{"formula": "wet-chemical oxidation of the silicon–germanium bond in SiH(SiH3)2–GeH3 (SiGe cluster model) by aqueous peracetic acid", "case": "one-step oxidation, [etchant] = 1 M, 3 extra explicit H2O", "xc": "r²SCAN-D4/SMD//B3LYP-D4", "remark": "this method missed its lab check", "ΔGRC relative to isolated reactants (T = 25 °C) [kJ mol⁻¹]": 23.6, "Gibbs energy of the transition state relative to the separated reactants (Si-O forms, Ge-O forms, Si-Ge breaks, O-O breaks and 2 H transfers, 25 °C) [kJ/mol]": 84.1, "ΔG of the product complex vs. separated reactants (25 °C) [kJ mol⁻¹]": -373.9}